Computed values

Na3AuS2 (R-3c)
functional: r²SCAN
electronic permittivity by r2SCAN: 4.04

CsTa(PO4)2 (P2_1/m)
functional: r²SCAN
electronic permittivity by r2SCAN: 2.81

KCaICl2 (Cmcm)
functional: r²SCAN
electronic permittivity by r2SCAN: 2.89

Zn2PCl (Pmc2_1)
functional: r²SCAN
electronic permittivity by r2SCAN: 5.44

TlBaScBr6 (P21)
functional: r²SCAN
electronic permittivity by r2SCAN: 3.84

CdI2-type SiS2 (P-3m1)
functional: r²SCAN
electronic permittivity by r2SCAN: 6.21

Tl2BaTe2 (P-3m1)
functional: r²SCAN
electronic permittivity by r2SCAN: 7.64

Mg2Ga2Se2S3 (P-3m1)
functional: r²SCAN
electronic permittivity by r2SCAN: 5.60

PbMg(CO3)2 (R-3)
functional: r²SCAN
electronic permittivity by r2SCAN: 3.28

La2O2Te (I4/mmm)
functional: r²SCAN
electronic permittivity by r2SCAN: 6.17

AlOBr (Pmmn)
functional: r²SCAN
electronic permittivity by r2SCAN: 3.35

dolomite-type SrSn(BO3)2
functional: r²SCAN
electronic permittivity by r2SCAN: 3.02

La2AgSBr5 (Cm)
functional: r²SCAN
electronic permittivity by r2SCAN: 4.58

CaAg2S2 (P-3m1)
functional: r²SCAN
electronic permittivity by r2SCAN: 6.45

ZrO2 (P4_2/nmc)
functional: r²SCAN
electronic permittivity by r2SCAN: 5.09
lab value: electronic permittivity 4.9 (tetragonal, average over directions)

Ba2CaWO6 (I4/m)
functional: r²SCAN
electronic permittivity by r2SCAN: 4.18

FrB3O5 (P212121)
functional: r²SCAN
electronic permittivity by r2SCAN: 2.53

CuPN2 (R-3m)
functional: r²SCAN
electronic permittivity by r2SCAN: 9.65

BiMgO(BO3) (Pnma)
functional: r²SCAN
electronic permittivity by r2SCAN: 3.74

CuZn2GaS4 (Pmn21)
functional: r²SCAN
electronic permittivity by r2SCAN: 6.20

cubic CsSnBr3 (Pm-3m)
functional: r²SCAN
electronic permittivity by r2SCAN: 6.82

beta-Zr2N2S
functional: r²SCAN
electronic permittivity by r2SCAN: 8.59

SbCl3 (P6_3/m)
functional: r²SCAN
electronic permittivity by r2SCAN: 4.87

Ba2BiNbO6 (R-3)
functional: r²SCAN
electronic permittivity by r2SCAN: 5.47

Li2AgSb (F-43m)
functional: r²SCAN
electronic permittivity by r2SCAN: 15.43

RbAsSe2 (Cc)
functional: r²SCAN
electronic permittivity by r2SCAN: 4.84

ZnGaAlSe4 (I-4)
functional: r²SCAN
electronic permittivity by r2SCAN: 6.23

LiBr2 (I4/mmm)
functional: r²SCAN
electronic permittivity by r2SCAN: 3.25

LiBTe2 (I-42d)
functional: r²SCAN
electronic permittivity by r2SCAN: 7.24

CaHI (P4/nmm)
functional: r²SCAN
electronic permittivity by r2SCAN: 4.19

Rb2Zn3SiP4 (C222)
functional: r²SCAN
electronic permittivity by r2SCAN: 7.11

Cs2NaAsBr6 (Fm-3m)
functional: r²SCAN
electronic permittivity by r2SCAN: 3.70